Simulation summary

Calculations on an H atom (of a hydroxyl; nearest O at 0.977 and 1.90 Å; its O has Zn at 2.05 Å (which has 4 O), In at 2.39 Å (4 O), In at 2.64 Å (6 O)) at interstitial H (charge -1; as a hydroxyl; nearest metals Zn at 2.3 Å, Zn at 2.5 Å, In at 2.6 Å, In at 2.6 Å and In at 2.9 Å) in amorphous In-Ga-Zn-O (In:Ga:Zn = 3:1:2) with r2SCAN (remark: such values missed their lab check, which had only other elements; a learned potential made the glass; it may ionize in a larger cell; metals trap two of the electrons, and in HSE06 such forms are almost never as stable as charge +1) yield a ²H quadrupole coupling constant C_Q of 0.258 MHz and a quadrupole asymmetry parameter η of 0.06.